Simulation summary

When tetragonal PdPtTi2 in P4/mmm, No. 123 is calculated with r²SCAN, the free-carrier plasma frequency is 4.99 eV, the r.m.s. Fermi speed is 4.62 ×10⁵ m/s, the ρ_0 × λ is 9.49 ×10⁻¹⁶ Ω m², the plasma frequency along the direction where it is lowest is 4.55 eV, the maximum Drude plasma frequency is 5.78 eV and the ρ_0λ along the best axis is 7.64 ×10⁻¹⁶ Ω m².
When BaIrSn2 in Cmcm is calculated with r²SCAN, the free-carrier plasma frequency is 3.94 eV, the r.m.s. Fermi speed is 6.12 ×10⁵ m/s, the ρ_0 × λ is 20.0 ×10⁻¹⁶ Ω m², the plasma frequency along the direction where it is lowest is 2.82 eV, the maximum Drude plasma frequency is 4.64 eV and the ρ_0λ along the best axis is 14.8 ×10⁻¹⁶ Ω m².
We ran r2SCAN+rVV10 on Ta4BTe8 in Pbam and found that its free-carrier plasma frequency is 1.86 eV, its r.m.s. Fermi speed is 3.65 ×10⁵ m/s, its ρ_0 × λ is 61.2 ×10⁻¹⁶ Ω m², its plasma frequency along the direction where it is lowest is 0.78 eV, its maximum Drude plasma frequency is 2.97 eV and its ρ_0λ along the best axis is 26.6 ×10⁻¹⁶ Ω m².
When hexagonal CaIr2Zn3 in P6/mmm, No. 191 is calculated with r²SCAN, the free-carrier plasma frequency is 4.29 eV, the r.m.s. Fermi speed is 4.79 ×10⁵ m/s, the ρ_0 × λ is 15.8 ×10⁻¹⁶ Ω m², the plasma frequency along the direction where it is lowest is 2.23 eV, the maximum Drude plasma frequency is 6.74 eV and the ρ_0λ along the best axis is 7.60 ×10⁻¹⁶ Ω m².
When rhombohedral Mo7V in R-3m, No. 166 is calculated with r²SCAN, the free-carrier plasma frequency is 6.93 eV, the r.m.s. Fermi speed is 7.42 ×10⁵ m/s, the ρ_0 × λ is 8.27 ×10⁻¹⁶ Ω m², the plasma frequency along the direction where it is lowest is 6.87 eV, the maximum Drude plasma frequency is 7.06 eV and the ρ_0λ along the best axis is 7.99 ×10⁻¹⁶ Ω m².
When monoclinic In6Mg5 in C2/m, No. 12 is calculated with r²SCAN, the free-carrier plasma frequency is 6.62 eV, the r.m.s. Fermi speed is 10.2 ×10⁵ m/s, the ρ_0 × λ is 12.3 ×10⁻¹⁶ Ω m², the plasma frequency along the direction where it is lowest is 5.76 eV, the maximum Drude plasma frequency is 7.32 eV and the ρ_0λ along the best axis is 10.4 ×10⁻¹⁶ Ω m².
When orthorhombic NbPtTi2 in Ama2, No. 40 is calculated with r²SCAN, the free-carrier plasma frequency is 2.98 eV, the r.m.s. Fermi speed is 3.07 ×10⁵ m/s, the ρ_0 × λ is 18.2 ×10⁻¹⁶ Ω m², the plasma frequency along the direction where it is lowest is 2.86 eV, the maximum Drude plasma frequency is 3.20 eV and the ρ_0λ along the best axis is 17.3 ×10⁻¹⁶ Ω m².
When W3O8 in Cmmm is calculated with r2SCAN+U, the free-carrier plasma frequency is 3.12 eV, the r.m.s. Fermi speed is 7.83 ×10⁵ m/s, the ρ_0 × λ is 40.8 ×10⁻¹⁶ Ω m², the plasma frequency along the direction where it is lowest is 1.11 eV, the maximum Drude plasma frequency is 5.15 eV and the ρ_0λ along the best axis is 15.4 ×10⁻¹⁶ Ω m².
When HfFe4P12 in Im-3 is calculated with r²SCAN, the free-carrier plasma frequency is 0.74 eV, the r.m.s. Fermi speed is 2.39 ×10⁵ m/s and the ρ_0 × λ is 307 ×10⁻¹⁶ Ω m².
We ran r²SCAN on tetragonal IrNi4Sc5 in P4/mmm, No. 123 and found that its free-carrier plasma frequency is 5.26 eV, its r.m.s. Fermi speed is 5.41 ×10⁵ m/s, its ρ_0 × λ is 10.1 ×10⁻¹⁶ Ω m², its plasma frequency along the direction where it is lowest is 5.18 eV, its maximum Drude plasma frequency is 5.30 eV and its ρ_0λ along the best axis is 9.68 ×10⁻¹⁶ Ω m².
We ran r²SCAN on monoclinic FeIr2 in C2/m, No. 12 and found that its free-carrier plasma frequency is 3.90 eV, its r.m.s. Fermi speed is 3.42 ×10⁵ m/s, its ρ_0 × λ is 12.2 ×10⁻¹⁶ Ω m², its plasma frequency along the direction where it is lowest is 2.30 eV, its maximum Drude plasma frequency is 5.68 eV and its ρ_0λ along the best axis is 6.13 ×10⁻¹⁶ Ω m².
We ran r²SCAN on Zr2Ti2N3 in C2/m and found that its free-carrier plasma frequency is 3.64 eV, its r.m.s. Fermi speed is 3.68 ×10⁵ m/s, its ρ_0 × λ is 14.9 ×10⁻¹⁶ Ω m², its plasma frequency along the direction where it is lowest is 3.27 eV, its maximum Drude plasma frequency is 4.04 eV and its ρ_0λ along the best axis is 12.0 ×10⁻¹⁶ Ω m².
When cubic MgPuRhRu in F-43m, No. 216 is calculated with r²SCAN, the free-carrier plasma frequency is 3.90 eV, the r.m.s. Fermi speed is 2.69 ×10⁵ m/s, the ρ_0 × λ is 12.6 ×10⁻¹⁶ Ω m² and the transport spin polarization is -52 %.
We ran r²SCAN on tetragonal Co2MgTa2 in P4/mbm, No. 127 and found that its free-carrier plasma frequency is 2.37 eV, its r.m.s. Fermi speed is 3.09 ×10⁵ m/s, its ρ_0 × λ is 29.1 ×10⁻¹⁶ Ω m², its plasma frequency along the direction where it is lowest is 2.14 eV, its maximum Drude plasma frequency is 2.77 eV and its ρ_0λ along the best axis is 22.0 ×10⁻¹⁶ Ω m².
We ran r²SCAN on rhombohedral Fe3MnTi2 in R-3m, No. 166 and found that its free-carrier plasma frequency is 3.46 eV, its r.m.s. Fermi speed is 3.94 ×10⁵ m/s, its ρ_0 × λ is 17.3 ×10⁻¹⁶ Ω m², its plasma frequency along the direction where it is lowest is 3.24 eV, its maximum Drude plasma frequency is 3.57 eV and its ρ_0λ along the best axis is 16.2 ×10⁻¹⁶ Ω m².
We ran r²SCAN on orthorhombic BaCaPdSi3 in Fmmm, No. 69 and found that its free-carrier plasma frequency is 3.02 eV, its r.m.s. Fermi speed is 4.66 ×10⁵ m/s, its ρ_0 × λ is 26.9 ×10⁻¹⁶ Ω m², its plasma frequency along the direction where it is lowest is 1.72 eV, its maximum Drude plasma frequency is 3.62 eV and its ρ_0λ along the best axis is 19.3 ×10⁻¹⁶ Ω m².
When Nb4N5 in I4/m is calculated with r²SCAN, the free-carrier plasma frequency is 5.07 eV, the r.m.s. Fermi speed is 7.49 ×10⁵ m/s, the ρ_0 × λ is 15.1 ×10⁻¹⁶ Ω m², the plasma frequency along the direction where it is lowest is 2.90 eV, the maximum Drude plasma frequency is 7.76 eV and the ρ_0λ along the best axis is 7.10 ×10⁻¹⁶ Ω m².
When tetragonal GeSbZr in P4/nmm, No. 129 is calculated with r²SCAN, the free-carrier plasma frequency is 4.40 eV, the r.m.s. Fermi speed is 7.05 ×10⁵ m/s, the ρ_0 × λ is 18.8 ×10⁻¹⁶ Ω m², the plasma frequency along the direction where it is lowest is 2.34 eV, the maximum Drude plasma frequency is 5.13 eV and the ρ_0λ along the best axis is 14.0 ×10⁻¹⁶ Ω m².
We ran r²SCAN on Ru2ZrIn in Fm-3m and found that its free-carrier plasma frequency is 4.28 eV, its r.m.s. Fermi speed is 3.48 ×10⁵ m/s and its ρ_0 × λ is 10.1 ×10⁻¹⁶ Ω m².
We ran r²SCAN on orthorhombic Ga4PdSr in Cmcm, No. 63 and found that its free-carrier plasma frequency is 4.61 eV, its r.m.s. Fermi speed is 7.09 ×10⁵ m/s, its ρ_0 × λ is 17.7 ×10⁻¹⁶ Ω m², its plasma frequency along the direction where it is lowest is 3.82 eV, its maximum Drude plasma frequency is 5.45 eV and its ρ_0λ along the best axis is 12.8 ×10⁻¹⁶ Ω m².
We ran r²SCAN on rhombohedral BaPb3 in R-3m, No. 166 and found that its free-carrier plasma frequency is 3.95 eV, its r.m.s. Fermi speed is 6.42 ×10⁵ m/s, its ρ_0 × λ is 22.4 ×10⁻¹⁶ Ω m², its plasma frequency along the direction where it is lowest is 2.88 eV, its maximum Drude plasma frequency is 5.49 eV and its ρ_0λ along the best axis is 13.1 ×10⁻¹⁶ Ω m².
When orthorhombic Cu5NiPd6 in Cmmm, No. 65 is calculated with r²SCAN, the free-carrier plasma frequency is 5.18 eV, the r.m.s. Fermi speed is 6.70 ×10⁵ m/s, the ρ_0 × λ is 14.1 ×10⁻¹⁶ Ω m², the plasma frequency along the direction where it is lowest is 4.90 eV, the maximum Drude plasma frequency is 5.41 eV and the ρ_0λ along the best axis is 12.8 ×10⁻¹⁶ Ω m².
We ran r²SCAN on Ba2Au2Sn3 in Cmcm and found that its free-carrier plasma frequency is 3.06 eV, its r.m.s. Fermi speed is 5.45 ×10⁵ m/s, its ρ_0 × λ is 30.1 ×10⁻¹⁶ Ω m², its plasma frequency along the direction where it is lowest is 2.57 eV, its maximum Drude plasma frequency is 3.67 eV and its ρ_0λ along the best axis is 20.1 ×10⁻¹⁶ Ω m².
When tetragonal MgPd12Pt3 in P4/mmm, No. 123 is calculated with r²SCAN, the free-carrier plasma frequency is 4.37 eV, the r.m.s. Fermi speed is 2.76 ×10⁵ m/s, the ρ_0 × λ is 9.40 ×10⁻¹⁶ Ω m², the plasma frequency along the direction where it is lowest is 3.42 eV, the maximum Drude plasma frequency is 4.78 eV and the ρ_0λ along the best axis is 7.98 ×10⁻¹⁶ Ω m².
When Ca4PuS5 in I4/mmm is calculated with r²SCAN, the free-carrier plasma frequency is 1.01 eV, the r.m.s. Fermi speed is 2.36 ×10⁵ m/s, the ρ_0 × λ is 125 ×10⁻¹⁶ Ω m², the plasma frequency along the direction where it is lowest is 0.25 eV, the maximum Drude plasma frequency is 1.22 eV and the ρ_0λ along the best axis is 85.6 ×10⁻¹⁶ Ω m².
When monoclinic CrMn2Se6 in C2/m, No. 12 is calculated with r2SCAN+rVV10, the free-carrier plasma frequency is 2.16 eV, the r.m.s. Fermi speed is 3.77 ×10⁵ m/s, the ρ_0 × λ is 42.6 ×10⁻¹⁶ Ω m², the plasma frequency along the direction where it is lowest is 1.52 eV, the maximum Drude plasma frequency is 2.71 eV and the ρ_0λ along the best axis is 26.2 ×10⁻¹⁶ Ω m².
When enargite-type Cu3S4Sb is calculated with r²SCAN, the free-carrier plasma frequency is 0.24 eV, the r.m.s. Fermi speed is 1.65 ×10⁵ m/s, the plasma frequency along the direction where it is lowest is 0.21 eV and the maximum Drude plasma frequency is 0.27 eV.
When Ba2Ge3 in Imm2 is calculated with r²SCAN, the free-carrier plasma frequency is 2.91 eV, the r.m.s. Fermi speed is 4.86 ×10⁵ m/s, the ρ_0 × λ is 29.1 ×10⁻¹⁶ Ω m², the plasma frequency along the direction where it is lowest is 1.40 eV, the maximum Drude plasma frequency is 4.44 eV and the ρ_0λ along the best axis is 13.2 ×10⁻¹⁶ Ω m².
When Zr6GaBi2 in P-62m is calculated with r²SCAN, the free-carrier plasma frequency is 1.85 eV, the r.m.s. Fermi speed is 2.93 ×10⁵ m/s, the ρ_0 × λ is 45.3 ×10⁻¹⁶ Ω m², the plasma frequency along the direction where it is lowest is 1.33 eV, the maximum Drude plasma frequency is 2.60 eV and the ρ_0λ along the best axis is 24.1 ×10⁻¹⁶ Ω m².
When trigonal MgPt2Sc2Y in P-3m1, No. 164 is calculated with r²SCAN, the free-carrier plasma frequency is 3.29 eV, the r.m.s. Fermi speed is 3.60 ×10⁵ m/s, the ρ_0 × λ is 17.4 ×10⁻¹⁶ Ω m², the plasma frequency along the direction where it is lowest is 3.04 eV, the maximum Drude plasma frequency is 3.41 eV and the ρ_0λ along the best axis is 16.6 ×10⁻¹⁶ Ω m².
When ScPdCuSn in F-43m is calculated with r²SCAN, the free-carrier plasma frequency is 4.33 eV, the r.m.s. Fermi speed is 6.00 ×10⁵ m/s and the ρ_0 × λ is 16.1 ×10⁻¹⁶ Ω m².
When orthorhombic GaSr in Pnma, No. 62 is calculated with r²SCAN, the free-carrier plasma frequency is 2.89 eV, the r.m.s. Fermi speed is 3.72 ×10⁵ m/s, the ρ_0 × λ is 23.2 ×10⁻¹⁶ Ω m², the plasma frequency along the direction where it is lowest is 2.30 eV, the maximum Drude plasma frequency is 3.68 eV and the ρ_0λ along the best axis is 14.6 ×10⁻¹⁶ Ω m².